Simulation summary

cubic Y2O3, F(O)–Zr(Y) complex, charge +1, spin 1/2, on the Y site with 6 O at a mean 2.28 Å, about C1 symmetry, nucleus: Y with 6 O at 2.24 to 2.33 Å, 3.62 Å from the atom with the most spin | DD-PBE0 on HSE06 geometries (remark: hardly checked against measurements for such a metal; the isotropic part lacks core polarization) | isotropic ⁸⁹Y hyperfine coupling a: -2.08 MHz | axial ⁸⁹Y hyperfine coupling b (A∥ = a + 2b): -1.46 MHz
MoSi2 (#139), Nb(Si) | PBEsol on r2SCAN geometries (remark: not checked against measurements; may not be converged with the cell's size) | solution energy (against bulk Nb and bulk Si): 2.70 eV
Si dangling-bond site (neighbours: two C, one O) near the SiO2-on-3C-SiC(001) interface, 0.8 Å into the 3C-SiC from interface 2, total charge 0, reaction: Si• + H2 → Si-H + H | LC-ωPBE + transition-state theory with a kT/h prefactor (remark: one path at one site in one model; the same calculation in HSE06 missed its lab check) | log10 of the zero-point-corrected forward rate per second (at 125 °C): -2.1 | log10 of the zero-point-corrected forward rate per second (at 400 °C): 4.3 | log10 of the zero-point-corrected reverse rate per second (at 125 °C): 10.5 | log10 of the zero-point-corrected reverse rate per second (at 400 °C): 11.7
the aqueous equilibrium [Ru(HSO4)(H2O)5]⁺ ⇌ [Ru(SO4)(H2O)5] + H⁺, ligand, in any protonation state: sulfate | DLPNO-CCSD(T)/CBS//B3LYP-D4 plus ωB97M-V/SMD solvation with no outer waters and a literature proton hydration energy (remark: the same calculation in ωB97M-V/SMD missed its lab check; the method's mean absolute error on like measurements is 4.4 log units; a structure keeps a stray imaginary mode) | pKa at 25 °C: -2.4
rearranged form of amorphous Si3N4 with F and NH, one impact of a neutral 25 eV He atom, incident along the normal, on a line that passes 1.77 Å from H 0.7 Å above the top and 1.30 Å from N at the top, slab at 0 K | r2SCAN molecular dynamics (remark: one trajectory, not a mean; a learned potential made the glass) | greatest depth of the He (below the host's highest atom, negative above it): 2.05 Å | closest approach of the projectile to any F atom: 1.31 Å | closest approach of the projectile to any H atom: 1.30 Å | closest approach of the projectile to any N atom: 1.20 Å | closest approach of the projectile to any Si atom: 1.05 Å | greatest recoil energy of any of the slab's Si atoms: 1.19 eV
rutile SnO2, Ni(Sn), net spin moment: 3 μB for charge -1, 2 μB for charge -2 | HSE06 hybrid DFT (remark: the spin is unsure; such barriers missed their lab check, and real ones can be far lower) | classical capture barrier from the configuration-coordinate curves (electron capture at charge -1): 0.01 eV | Marcus capture barrier (electron capture at charge -1): 0.01 eV | classical capture barrier from the configuration-coordinate curves (hole capture at charge -2): 0.57 eV | Marcus capture barrier (hole capture at charge -2): 0.55 eV
H2O2-mediated oxidation of the silicon model compound Si(SiH3)3–H at the Si–H bond in aqueous solution, microsolvated by 3 additional waters, 1 mol/L etchant, concerted oxidation | PBE0-D3(BJ)/SMD//B3LYP-D4 (remark: this method missed its lab check) | Gibbs energy barrier at 25 °C (largest rise from the reactants or any minimum reached first): 134.0 kJ/mol | log10 of the Eyring rate per bond in s⁻¹ (25 °C, 1 mol/L of etchant): -10.7
Re_3 cluster on α-cristobalite SiO2(101) with 4.9 single silanols per nm², most favorable adsorption geometry found, cluster unreacted with the surface | DFT (PBEsol) (remark: the same calculation in r2SCAN+rVV10 missed its lab check; may include a change of the surface itself; rests on an intact structure that is metastable against reacting with the surface; the flat form isn't level) | binding energy per atom against isolated adatoms (positive if bound): 3.31 eV | energy to detach one atom as an isolated adatom: 4.54 eV | energy per atom relative to the bulk metal: 5.12 eV | binding energy per atom against free atoms (positive if bound): 3.67 eV
amorphous phase of In-Ga-Zn-O with 2:3:1 cation stoichiometry, In atom (with a share of the trapped electrons; neighbours O at 2.18, 2.20, 2.28, 2.45 and 2.45 Å; nearest metal Ga at 2.65 Å; 4.14 Å from the defect) at interstitial H (charge -1; as a hydroxyl; nearest metals Ga at 2.4 Å, Zn at 2.6 Å, In at 2.8 Å, Ga at 3.0 Å and Ga at 3.1 Å) | HSE06 on r2SCAN geometries (remark: such values missed their lab check, which had only other elements; a learned potential made the glass; metals trap two of the electrons, and in HSE06 such forms are almost never as stable as charge +1; includes a lasting rearrangement of the glass) | quadrupole coupling C_Q of ¹¹⁵In: -375 MHz | field-gradient asymmetry η: 0.38
AlN, Cr(Al), net spin moment: 3 μB for charge 0, 4 μB for charge -1 | HISS (remark: such values missed their lab check) | vertical emission energy if radiative (electron capture at charge 0): 1.85 eV | vertical photoionization energy (electron release from charge -1): 3.67 eV | vertical emission energy if radiative (hole capture at charge -1): 2.95 eV | vertical photoionization energy (hole release from charge 0): 4.77 eV
non-crystalline SiC hydrogenated to 42 at.% H (cell formula Si40C44H60), reaction Si-Si + H2S → Si-SH + H-Si of one molecule with one Si-Si bond, at one 2.21 Å bond picked for a low transition state, with the attacked Si bonded to 1 H, 2 C and 1 Si, and the leaving Si to 3 C and 1 Si at angles of 88°, 100° and 115° to the bond | r2SCAN on r2SCAN+rVV10 geometries (remark: not checked against measurements; the glass is a bond-switching model) | energy of the molecule beside the bond before it reacts (relative to the free gas and the empty glass): 0.39 eV
HfSiO4 (I41/amd), Na on Si's site, with the pure elements as reservoirs | rev-vdW-DF2 with HSE06 band edges (remark: not converged with the cell's size; an unsure finite-size correction; not checked against measurements) | formation energy with Fermi level in mid gap: 8.21 eV | most stable charge with Fermi level in mid gap: -3 e